Simulation summary

## TbNiBC (P4/nmm), Co at the Ni position, site fraction 1/8
DFT (r2SCAN) results
remark: doubtful: it includes the strain energy of another functional's geometry
substitution energy E_sub: 0.35 eV

## Sc3AgAl3Ge2 (P-62m), (10-10) surface, 17.5 Å film
BLYP results
calculated E_gap: 0.00 eV